Within binary-encounter-Bethe (BEB) theory on Hartree-Fock orbitals with an ωB97M-V threshold, gaseous Ga(CF3)3 (name: tris(trifluoromethyl)gallium) (remark: not checked against measurements) is found to have a σ_ion (total, electron impact, 100 eV) of 14.4 Å², a σ_ion (total, electron impact, 200 eV) of 13.8 Å², a σ_ion (total, electron impact, 500 eV) of 9.49 Å² and a σ_ion (total, electron impact, 1000 eV) of 6.17 Å². Within binary-encounter-Bethe (BEB) theory on Hartree-Fock orbitals with an ωB97M-V threshold, gaseous Si(SiH3)Cl3 (name: trichloro(silyl)silane) (remark: not checked against measurements) is found to have a σ_ion (total, electron impact, 100 eV) of 14.9 Å², a σ_ion (total, electron impact, 200 eV) of 11.4 Å², a σ_ion (total, electron impact, 500 eV) of 6.45 Å² and a σ_ion (total, electron impact, 1000 eV) of 3.85 Å².